First-principles data

LDA run on Bi4Sb2S3 [P-3m1] finished: cell volume per atom = 27.1 Å³/atom